Within r2SCAN with independent particles and G0W0's gap, at long wavelengths, Ba2La3P3H4 in I4/mmm is found to have an independent-particle birefringence Δn in the long-wavelength limit of 0.515 and an index of refraction n(λ → ∞) at the independent-particle level of 3.18.

ordered Cs<sub>0.5</sub>Rb<sub>0.5</sub>Br<sub>3</sub> in I422 was studied in r2SCAN with independent particles and HSE06's gap, at long wavelengths, where its independent-particle birefringence Δn in the long-wavelength limit equals 0.739 and its index of refraction n(λ → ∞) at the independent-particle level equals 2.10.

Within r2SCAN+rVV10 with independent particles and r2SCAN+rVV10's gap, at long wavelengths, the sodium calcium tin antimonide Na5CaSnSb in P-6m2, #187 is found to have an independent-particle birefringence Δn in the long-wavelength limit of 0.177 and an index of refraction n(λ → ∞) at the independent-particle level of 3.34.

SnBa<sub>3</sub>O<sub>3</sub>Te in P6<sub>3</sub>mc was studied in r2SCAN with independent particles and HSE06's gap, at long wavelengths, where its independent-particle birefringence Δn in the long-wavelength limit equals 0.028 and its index of refraction n(λ → ∞) at the independent-particle level equals 2.18.

Within r2SCAN with independent particles and r2SCAN's gap, at long wavelengths, Na4AsH in I41/a is found to have an independent-particle birefringence Δn in the long-wavelength limit of 0.082 and an index of refraction n(λ → ∞) at the independent-particle level of 2.44.

Within r2SCAN+rVV10 with independent particles and HSE06's gap, at long wavelengths, BaNa<sub>2</sub>Rb<sub>2</sub>P<sub>2</sub> in P2<sub>1</sub>/m is found to have an independent-particle birefringence Δn in the long-wavelength limit of 0.020 and an index of refraction n(λ → ∞) at the independent-particle level of 2.60.

TiHg<sub>3</sub>GeF<sub>10</sub> in P2<sub>1</sub> was studied in r2SCAN with independent particles and HSE06's gap, at long wavelengths, where its independent-particle birefringence Δn in the long-wavelength limit equals 0.353 and its index of refraction n(λ → ∞) at the independent-particle level equals 1.85.

Within r2SCAN+rVV10 with independent particles and G0W0's gap, at long wavelengths, Ba<sub>3</sub>NaSiSb in Pmn2<sub>1</sub> is found to have an independent-particle birefringence Δn in the long-wavelength limit of 0.170 and an index of refraction n(λ → ∞) at the independent-particle level of 3.42.

ZnTe<sub>2</sub>O<sub>5</sub> in Pbcn was studied in r2SCAN with independent particles and HSE06's gap, at long wavelengths, where its independent-particle birefringence Δn in the long-wavelength limit equals 0.064 and its index of refraction n(λ → ∞) at the independent-particle level equals 2.13.

HfNaK<sub>3</sub>Te<sub>4</sub> in Pnma was studied in r2SCAN+rVV10 with independent particles and HSE06's gap, at long wavelengths, where its independent-particle birefringence Δn in the long-wavelength limit equals 0.025 and its index of refraction n(λ → ∞) at the independent-particle level equals 2.18.

Within r2SCAN+rVV10 with independent particles and HSE06's gap, at long wavelengths, ZnNa<sub>2</sub>S<sub>2</sub> in Ibam is found to have an independent-particle birefringence Δn in the long-wavelength limit of 0.087 and an index of refraction n(λ → ∞) at the independent-particle level of 2.04.

delafossite CuGaO2 in R-3m was studied in r2SCAN+rVV10 with independent particles and HSE06's gap, at long wavelengths, where its independent-particle birefringence Δn in the long-wavelength limit equals 0.231 and its index of refraction n(λ → ∞) at the independent-particle level equals 2.14.

Within r2SCAN with independent particles and HSE06's gap, at long wavelengths, Sn<sub>4</sub>Hg<sub>6</sub>Na<sub>3</sub>F<sub>23</sub> in P1 is found to have an independent-particle birefringence Δn in the long-wavelength limit of 0.440 and an index of refraction n(λ → ∞) at the independent-particle level of 1.79.

Within r2SCAN+rVV10 with independent particles and HSE06's gap, at long wavelengths, SiC in P6<sub>3</sub>/mmc is found to have an independent-particle birefringence Δn in the long-wavelength limit of 0.705 and an index of refraction n(λ → ∞) at the independent-particle level of 2.69. When SiC (phase not stated) is measured, the size of the birefringence is 0.043 (visible). When SiC (α, wurtzite, P63mc) is measured, the refractive index is 2.65 (300 K).

Within r2SCAN+rVV10 with independent particles and r2SCAN+rVV10's gap, at long wavelengths, matlockite-type BiOI is found to have an independent-particle birefringence Δn in the long-wavelength limit of 0.248 and an index of refraction n(λ → ∞) at the independent-particle level of 2.74.

Nb<sub>2</sub>BaTe<sub>4</sub> in Pmm2 was studied in r2SCAN+rVV10 with independent particles and G0W0's gap, at long wavelengths, where its independent-particle birefringence Δn in the long-wavelength limit equals 0.753 and its index of refraction n(λ → ∞) at the independent-particle level equals 3.80.